{"formula": "Zn₂SnO₄ (P₄₁₂₂) with 12.5% of the Zn sites occupied by Zr (3.1×10²¹ cm⁻³)", "case": "periodic array of neutral dopants, site beside 4 O, at the undoped r2SCAN lattice, site symmetry 1, no spin-orbit coupling", "xc": "HSE06 on r²SCAN geometries", "remark": "not checked against measurements; the host is distorted throughout the cell; another form is close in energy, and other methods may prefer it", "calculated mean energy of the second-lowest impurity band in the gap (above the valence band edge) [eV]": 2.09, "calculated bottom of the second-lowest impurity band in the gap (above the valence band edge) [eV]": 1.61, "calculated top of the second-lowest impurity band in the gap (above the valence band edge) [eV]": 2.25, "filling of the second-lowest impurity band in the gap [%]": 100, "share on Zr of the second-lowest impurity band in the gap [%]": 6, "share on Zr's neighbors of the second-lowest impurity band in the gap [%]": 8}